Calculated properties

Formula  System  Method  Remark  Result
TiCl4 adsorbed at the bare (100) facet of TaC  coverage 0.78 per nm², intact  r²SCAN+rVV10  -  shortest bond from adsorbate Cl to surface Ta 2.56 Å; shortest bond from adsorbate Ti to surface C 1.98 Å; largest change in Ti-Cl bond length on adsorption 0.218 Å
hydroxylated α-Al2O3(0001) surface with 15.3 bridging OH groups per nm²  band of the Hf-O stretch of O bonded to C and Hf (one mode per cell) at the reacting site after the step O-H* + Hf(MeCp)2Me(OMe) → O-Hf(MeCp)2(OMe)* + CH4, 1.4 nm² cell  r²SCAN+rVV10  the product may have lower forms; less sure, as it couples to atoms that were held  share of the named motion in the band 48 %